Task: estimate the r²SCAN result for glassy ZnO-SnO2-WO3-SiO2 (27 mol% SnO2, 18 mol% WO3 and 13 mol% SiO2, balance ZnO) (remark: a learned potential made the glass).
Answer: low-frequency dielectric constant 11.4